{"formula": "InAlTeO6", "sg": "P312, #149", "xc": "r2SCAN+rVV10", "shear modulus μ [GPa]": 95, "E [GPa]": 244}
{"formula": "ThSiSe", "sg": "I4/mmm", "xc": "r²SCAN", "shear modulus μ [GPa]": 59, "E [GPa]": 147}
{"formula": "Ta3Ru intermetallic", "sg": "Fm-3m, #225", "xc": "r²SCAN", "shear modulus μ [GPa]": 85, "E [GPa]": 229}
{"formula": "LaP5O14 (lanthanum ultraphosphate)", "sg": "P2_1/c, #14", "xc": "r²SCAN", "shear modulus μ [GPa]": 34, "E [GPa]": 83}
{"formula": "NaNb6O5(BO3)2", "sg": "P-3m1", "xc": "r²SCAN", "shear modulus μ [GPa]": 37, "E [GPa]": 94}
{"formula": "Al4HfS8", "sg": "P2/m", "xc": "r2SCAN+D4", "shear modulus μ [GPa]": 22, "E [GPa]": 55}
{"formula": "Ta2CN", "sg": "P63/mmc", "xc": "r²SCAN", "shear modulus μ [GPa]": 206, "E [GPa]": 514}
{"formula": "magnesium nickel rhodium oxide Mg17Ni18RhO36", "sg": "P-1, #2", "xc": "r2SCAN+U", "shear modulus μ [GPa]": 117, "E [GPa]": 292}
{"formula": "magnesium osmium boride MgOsB2", "sg": "Pnma, #62", "xc": "r²SCAN", "shear modulus μ [GPa]": 103, "E [GPa]": 266}
{"formula": "Mn2GeSi4O12", "sg": "P1, #1", "xc": "r2SCAN+U+rVV10", "shear modulus μ [GPa]": 37, "E [GPa]": 97}
{"formula": "Li7MgGa3Al4O15", "sg": "C2/m, #12", "xc": "r²SCAN", "shear modulus μ [GPa]": 104, "E [GPa]": 253}
{"formula": "BaSO4", "sg": "Pnma", "xc": "PBEsol", "shear modulus μ [GPa]": 14, "E [GPa]": 38, "measured": "shear modulus 23.2 GPa (barite, single crystal, 298 K, isotropic average), Young's modulus 57.8 GPa (barite, polycrystal, natural massive barite)"}
{"formula": "barium tin nitride BaSnN2", "sg": "P2_12_12_1, #19", "xc": "r2SCAN+rVV10", "shear modulus μ [GPa]": 39, "E [GPa]": 103}
{"formula": "RbNa2Tl2In2I7", "sg": "I4/mmm", "xc": "r²SCAN", "shear modulus μ [GPa]": 5, "E [GPa]": 14}
{"formula": "lead magnesium oxide PbMgO3", "sg": "R3c, #161", "xc": "r²SCAN", "shear modulus μ [GPa]": 73, "E [GPa]": 186}
{"formula": "Cs2Pd3Se4", "sg": "Fmmm", "xc": "r²SCAN", "shear modulus μ [GPa]": 9, "E [GPa]": 24}
{"formula": "titanium tin carbide Ti3Sn2C2", "sg": "R-3m, #166", "xc": "r²SCAN", "shear modulus μ [GPa]": 82.6, "E [GPa]": 207}
{"formula": "LaTh2ON3", "sg": "R-3m, #166", "xc": "r2SCAN+rVV10", "shear modulus μ [GPa]": 53, "E [GPa]": 141}
{"formula": "La2Hf3NTe2", "sg": "I4/mmm, #139", "xc": "r²SCAN", "shear modulus μ [GPa]": 41, "E [GPa]": 105}
{"formula": "rhenium gold bismuth antimonide ReAu5Bi6Sb6", "sg": "P-3, #147", "xc": "r²SCAN", "shear modulus μ [GPa]": 28, "E [GPa]": 76}
{"formula": "copper nickel titanium oxide Cu2NiTi3O8", "sg": "P4_332, #212", "xc": "r2SCAN+U", "shear modulus μ [GPa]": 62, "E [GPa]": 167}
{"formula": "Hf2NbMo2C4H", "sg": "C2/m, #12", "xc": "PBEsol", "shear modulus μ [GPa]": 162, "E [GPa]": 403}
{"formula": "ruthenium silicide Ru4Si3", "sg": "Pnma, #62", "xc": "r²SCAN", "shear modulus μ [GPa]": 116, "E [GPa]": 302}
{"formula": "HfNbSi2SbS", "sg": "P4/nmm, #129", "xc": "r²SCAN", "shear modulus μ [GPa]": 102, "E [GPa]": 247}